DFT results

Calculations on a vacancy–Ti defect pair (VIn–TiIn) in bixbyite In₂O₃ (charge -1, spin 1/2, on the In site with 6 O at a mean 2.18 Å and the In site with 6 O at a mean 2.19 Å, about C1 symmetry, nucleus: In with 6 O at 2.13 to 2.23 Å, 4.7 Å from the atom with the most spin) with HSE06 (remark: this charge is never the stable one; the sign means little, as η is near 1) yield an e²Qq/h of ¹¹⁵In of -111 MHz and an EFG asymmetry (Vxx − Vyy)/Vzz of 0.90.